TiNiCuAl (F-43m)
functional: MS-B86bl
ΔHf: -0.52 eV atom⁻¹

K2CuGaF6 (No. 12)
functional: PBEsol+D3(BJ)
ΔHf: -2.36 eV atom⁻¹

Na2CaSnCl6 (No. 146)
functional: r²SCAN+rVV10
ΔHf: -2.04 eV atom⁻¹

La2Ru2SiGe (Imma)
functional: vdW-DF3-opt2
ΔHf: -0.72 eV atom⁻¹

CaZnAgSi2 (No. 119)
functional: DFT-PBEsol
ΔHf: -0.36 eV atom⁻¹

Ge3Se2Te (No. 11)
functional: BEEF-vdW
remark: doubtful: it includes the strain energy of another functional's geometry
ΔHf: -0.15 eV atom⁻¹

BaAuSi3 (No. 107)
functional: r²SCAN+SOC
ΔHf: -0.40 eV atom⁻¹

TaNbC (No. 8)
functional: DFT-r2SCAN
ΔHf: -0.64 eV atom⁻¹

ordered ZnSn0.5Ge0.5N2 (No. 82)
functional: PBEsol+D3(BJ)
remark: doubtful: it includes the strain energy of another functional's geometry
ΔHf: -0.37 eV atom⁻¹

CrTiSi3C5 (No. 156)
functional: DFT-r2SCAN
ΔHf: -0.11 eV atom⁻¹

SnGe7 (I-42m)
functional: DFT-PBEsol
ΔHf: 0.16 eV atom⁻¹

Fe2Ni3Cu (No. 123)
functional: MS-PBEl
remark: doubtful: it includes the strain energy of another functional's geometry
ΔHf: -0.04 eV atom⁻¹

Zn2GaPN4 (I-4)
functional: DFT-PBEsol
ΔHf: -0.56 eV atom⁻¹

YScCTe (No. 164)
functional: DFT-HSE06
ΔHf: -1.04 eV atom⁻¹

HfTa2N (No. 129)
functional: DFT-r2SCAN
ΔHf: -0.91 eV atom⁻¹

Zr2Pt2GaAl (P-6m2)
functional: DFT-r2SCAN
ΔHf: -1.02 eV atom⁻¹

AgCu (I41/amd)
functional: DFT-HSE06
remark: doubtful: it includes the strain energy of another functional's geometry
ΔHf: 0.09 eV atom⁻¹

HfTiCN (Pmn21)
functional: DFT (LDA)
remark: doubtful: it includes the strain energy of another functional's geometry
ΔHf: -1.14 eV atom⁻¹

AgAlTe2 (No. 84)
functional: DFT-PBEsol
ΔHf: -0.20 eV atom⁻¹

SrMgCu2Si2 (No. 164)
functional: PET-OMat-S (machine-learned potential)
ΔHf: -0.29 eV atom⁻¹

VSn (No. 139)
functional: LAK
ΔHf: 0.06 eV atom⁻¹

W2TiCr3 (No. 38)
functional: optB88-vdW
remark: doubtful: it includes the strain energy of another functional's geometry
ΔHf: 0.01 eV atom⁻¹

Rh2Sb (No. 194)
functional: MACE-MPA-0 (machine-learned potential)
ΔHf: -0.04 eV atom⁻¹

ordered Sc0.25In0.5Al0.25N (No. 65)
functional: DFT (LDA)
remark: doubtful: it includes the strain energy of another functional's geometry
ΔHf: -1.04 eV atom⁻¹